Calculated properties

formula	space group	case	theory	remark	result
N1 Ni1 Zn1	P4/mmm	on the lattice of MgNiN	DFT (LDA)	-	average Fermi velocity 2.783 10⁵ m/s; largest single-site spin moment (m_max) 0.000 Bohr magnetons
Hf2GaC	R3m	at 4 GPa	SCAN+rVV10	-	average Fermi velocity 6.335 10⁵ m/s
C1 Hf1 Si1 W1	R3m	at 20 GPa	rSCAN	-	average Fermi velocity 3.697 10⁵ m/s
Mo1 Ti3	I4/mmm	-	rVV10	-	average Fermi velocity 2.143 10⁵ m/s
Ti3Sn	Pm-3m	-1.6% biaxial strain in the (001) plane	DFT-PBEsol	-	average Fermi velocity 1.923 10⁵ m/s; strain energy per atom 1.931 meV atom⁻¹; mean in-plane stress σ∥ (positive = tensile) -0.992 GPa
Mo1 Ru2 Ti1	P4/mmm	+0.8% biaxial strain in the (100) plane	DFT-PBEsol	-	average Fermi velocity 4.325 10⁵ m/s; strain energy per atom 2.460 meV atom⁻¹; mean in-plane stress σ∥ (positive = tensile) 3.693 GPa
Ag1 In1 Pd1 Pt1	Pmmm	-	DFT-r2SCAN	doubtful	average Fermi velocity 6.077 10⁵ m/s
TaW2Ru	Fm-3m	on the lattice of TaW2Ag	DFT-PBEsol	doubtful	average Fermi velocity 3.551 10⁵ m/s
Au1 Sb1 Sn1	F-43m	-	DFT-r2SCAN	-	average Fermi velocity 6.594 10⁵ m/s
L10 AuCu	P4/mmm	+1.6% uniaxial strain along [110]	rev-vdW-DF2	doubtful	average Fermi velocity 9.228 10⁵ m/s
δ-TaN	Fm-3m	-	DFT-r2SCAN	doubtful	average Fermi velocity 9.870 10⁵ m/s
YbPd2Pt	P4/mmm	-0.8% biaxial strain in the (001) plane	DFT-HSE06	-	average Fermi velocity 2.359 10⁵ m/s; strain energy per atom 0.959 meV atom⁻¹; mean in-plane stress σ∥ (positive = tensile) -1.114 GPa
WRhNi2	I4/mmm	-1% biaxial strain in the (100) plane	DFT-HSE06	-	average Fermi velocity 4.860 10⁵ m/s
Bi1 In1	P-6m2	+2% uniaxial strain along [0001], other dimensions held	r²SCAN+D3(BJ)	-	average Fermi velocity 10.05 10⁵ m/s
Ni2 Ta1 Zn1	P4/mmm	-	MS2	doubtful	average Fermi velocity 4.004 10⁵ m/s
hcp Rh	-	-	DFT-HSE06	doubtful	average Fermi velocity 6.292 10⁵ m/s
tetragonal CsO₂	I4/mmm	+2.4% biaxial strain in the (001) plane, other dimensions held	DFT-r2SCAN	-	average Fermi velocity 0.891 10⁵ m/s; strain energy per atom 3.464 meV atom⁻¹; mean in-plane stress σ∥ (positive = tensile) 1.181 GPa
Cu1 Ta1 W2	Fm-3m	-	DFT (LDA)	doubtful	average Fermi velocity 2.546 10⁵ m/s
As1 S2	P-3m1	-	HSE12s	doubtful	average Fermi velocity 5.948 10⁵ m/s
HfPo	P63/mmc	-	PBEsol+SOC	-	average Fermi velocity 2.174 10⁵ m/s
Hf1 N1	P6₃/mmc	-	DFT-r2SCAN	doubtful	average Fermi velocity 5.092 10⁵ m/s
B2 MnPd	Pm-3m	-2% biaxial strain in the (111) plane	WC	not the ground state; doubtful	average Fermi velocity 4.834 10⁵ m/s
Ag1 Cu1	P4/mmm	+2% uniaxial strain along [100], other dimensions held	DFT-HSE06	doubtful	average Fermi velocity 15.20 10⁵ m/s
Ir3Au	I4/mmm	-	DFT (LDA)	doubtful	average Fermi velocity 3.847 10⁵ m/s